Calculated properties

| Compound | Case | Theory | Remark | Average bond length for the stretching mode [Å] |
|---|---|---|---|---|
| low-cristobalite SiO2(101) (single-silanol coverage: 4.9 nm⁻²) | band of the antisymmetric Hf-O stretch of OH bonded to Hf (mixed with the bend of OH bonded to Hf; one mode per cell) at the reacting site before the step O-Hf(C5H5)(OH)2* + H2O → O-Hf(OH)3* + CpH (earlier: HfCp(NMe2)3 binds at O-H and loses NMe2 as HNMe2, then H2O replaces the grafted group's NMe2 with OH, releasing HNMe2 (twice)), 1.6 nm² cell | rev-vdW-DF2 | - | 1.984 |
| (0001)-oriented β-Si3N4 with 6.0 NH2 and 6.0 NH surface species per nm² | band of the symmetric N-H stretch of NH2 bonded to Hf and Si (one mode per cell) at the reacting site after the step N-Hf(NH2)(NMe2)2* + NH3 → N-Hf(NH2)2(NMe2)* + HNMe2 (earlier: Hf(NMe2)4 binds at N-H and loses NMe2 as HNMe2, then NH3 replaces the grafted group's NMe2 with NH2, releasing HNMe2), 1.5 nm² cell | rev-vdW-DF2 | the product may have lower forms | 1.026 |